(1 1 0) Mo1 Ta1 surface in I4/mmm, d_slab = 14.4 Å
functional: hybrid DFT (HSE06)
computed electronic band gap: 0.00 eV

(0 1 0) Sn5 Sr1 Te6 surface in C2/m, d_slab = 20.2 Å
functional: HISS
computed electronic band gap: 0.74 eV